Calculations on LaAu2ZnIn in P4/nmm with r²SCAN (remark: doubtful) yield a N(E) within ~0.2 eV of EF of 0.604 states/eV per atom.

With LDA, we obtain for CaCrO2 in P4/mmm (on the lattice of CaCuO2) a N(E) within ~0.2 eV of EF of 0.690 states/eV per atom, a mean Fermi velocity ⟨vF⟩ of 2.702 10⁵ m/s, a spin polarization near EF of 55.91 % and a largest single-site spin moment (m_max) of 1.683 Bohr magnetons.

Calculations on Sc4BiSe3 in Pmmm with r²SCAN yield a N(E) within ~0.2 eV of EF of 0.561 states/eV per atom.

Calculations on Fe2CoPt3 in P2/m with PBEsol yield a N(E) within ~0.2 eV of EF of 0.860 states/eV per atom, a spin polarization near EF of -53.88 % and a largest single-site spin moment (m_max) of 2.887 Bohr magnetons.

With LDA, we obtain for ordered Nb3Al0.5Ga0.5 in Pm-3 a N(E) within ~0.2 eV of EF of 1.451 states/eV per atom.

Calculations on LuCu5 in F-43m (same cell size and shape as UCu5) with HSE06 yield a N(E) within ~0.2 eV of EF of 0.444 states/eV per atom.

Calculations on Hf2VSe6 in C2/m with rev-vdW-DF2 yield a N(E) within ~0.2 eV of EF of 0.524 states/eV per atom, a spin polarization near EF of 78.77 % and a largest single-site spin moment (m_max) of 1.178 Bohr magnetons.

With PBEsol, we obtain for Pd2Sn3 in P6_3/mmc (-3% (10-10) biaxial strain) a N(E) within ~0.2 eV of EF of 0.316 states/eV per atom, a strain energy Es of 15.68 meV per atom and an average in-plane normal stress (+ tensile, − compressive) of -3.783 GPa.

Calculations on Pd3Al2Sn3 in R-3m with HSE06 yield a N(E) within ~0.2 eV of EF of 0.325 states/eV per atom.

Calculations on BaCu2P2 in I4/mmm (+1.2% biaxial strain in the (100) plane) with PBEsol yield a N(E) within ~0.2 eV of EF of 0.483 states/eV per atom, a strain energy Es of 2.366 meV per atom and an average in-plane normal stress (+ tensile, − compressive) of 1.775 GPa.

Calculations on V2Ta2Mo3 in C2/m with AM05 yield a N(E) within ~0.2 eV of EF of 0.770 states/eV per atom.

Calculations on Mn2Ge in P6_3/mmc (+2.25% (0001) biaxial strain) with PBEsol yield a N(E) within ~0.2 eV of EF of 0.940 states/eV per atom, a spin polarization near EF of -14.82 %, a largest single-site spin moment (m_max) of 2.361 Bohr magnetons, a magneto-crystalline anisotropy energy per atom (positive values indicate an easy axis) of 0.180 meV per atom, a magneto-crystalline anisotropy energy (MAE) per volume (positive values favour an easy axis) of 2.287 MJ/m³ and an orbital magnetic moment of the most magnetic element of 0.033 Bohr magnetons.

Calculations on V3Zn2 in I4/mmm (+1% uniaxial strain parallel to [110]) with PBEsol yield a N(E) within ~0.2 eV of EF of 0.741 states/eV per atom, a strain energy Es of -0.232 meV per atom and a uniaxial stress (+ tensile, − compressive) of -0.759 GPa.

Calculations on W2MoCo3 in Pmm2 with MS-B86bl yield a N(E) within ~0.2 eV of EF of 1.109 states/eV per atom.

With r²SCAN, we obtain for Co2Au2CuSb in P-6m2 a N(E) within ~0.2 eV of EF of 0.503 states/eV per atom, a spin polarization near EF of -49.99 % and a largest single-site spin moment (m_max) of 1.863 Bohr magnetons.

Calculations on Al4NP2Sb in P3m1 (on the lattice of Ga4NP2Sb) with r2SCAN+rVV10 yield a N(E) within ~0.2 eV of EF of 0.083 states/eV per atom.

With r2SCAN-L, we obtain for Cu2Cd2SSe3 in Cmmm (same cell size and shape as Cu2Ge2SSe3) a N(E) within ~0.2 eV of EF of 0.485 states/eV per atom.

Calculations on Hf5Ni3 in P4/mmm with vdW-DF-cx yield a N(E) within ~0.2 eV of EF of 0.877 states/eV per atom.

Calculations on Fe3Ni in Immm (under an applied pressure of 2 GPa) with PBEsol yield a N(E) within ~0.2 eV of EF of 1.101 states/eV per atom, a mean Fermi velocity ⟨vF⟩ of 2.537 10⁵ m/s, a spin polarization near EF of -43.88 % and a largest single-site spin moment (m_max) of 2.533 Bohr magnetons.

With r2SCAN+rVV10, we obtain for Hf2VS6 in R-3 (under an applied pressure of 3 GPa) (remark: doubtful) a N(E) within ~0.2 eV of EF of 0.361 states/eV per atom.

Calculations on Ga2Te5 (digallium pentatelluride) in C2/m with BLYP yield a N(E) within ~0.2 eV of EF of 0.436 states/eV per atom.

Calculations on La3Cu2Ge4 in C2/m (+2.4% uniaxial strain parallel to [100]) with r²SCAN yield a N(E) within ~0.2 eV of EF of 0.430 states/eV per atom, a strain energy Es of 4.500 meV per atom and a uniaxial stress (+ tensile, − compressive) of 2.765 GPa.

Calculations on ScIr2Ga4 in R-3m with LDA (VWN) yield a N(E) within ~0.2 eV of EF of 0.487 states/eV per atom.

Calculations on ordered Hf0.5Zr0.5S in Pmma with r²SCAN yield a N(E) within ~0.2 eV of EF of 0.368 states/eV per atom.

Calculations on LaCoZn3 in Pm-3m (under an applied pressure of 15 GPa) with PBEsol yield a N(E) within ~0.2 eV of EF of 0.769 states/eV per atom and a largest single-site spin moment (m_max) of 0.000 Bohr magnetons.

With LDA (VWN), we obtain for SnTe2 in R-3m (at 2 GPa) a N(E) within ~0.2 eV of EF of 0.540 states/eV per atom.

With PBEsol+SOC, we obtain for HfSeTe in P3m1 a N(E) within ~0.2 eV of EF of 0.225 states/eV per atom.

Calculations on Cd3SnTe4 in Pm-3m with PBEsol yield a N(E) within ~0.2 eV of EF of 0.208 states/eV per atom.

Calculations on LuMn2Sn2 in I4/mmm (-3% biaxial strain in the (100) plane) with r²SCAN (remark: not the ground state) yield a N(E) within ~0.2 eV of EF of 0.664 states/eV per atom and a largest single-site spin moment (m_max) of 3.558 Bohr magnetons.

Calculations on MgLa3O in Pm-3m with vdW-DF2 yield a N(E) within ~0.2 eV of EF of 0.889 states/eV per atom.

Calculations on K2ZrTaC6 in Fm-3m with PBEsol (remark: doubtful) yield a N(E) within ~0.2 eV of EF of 0.614 states/eV per atom.

With PBEsol, we obtain for YCu3Al2 in Cmmm a N(E) within ~0.2 eV of EF of 0.392 states/eV per atom.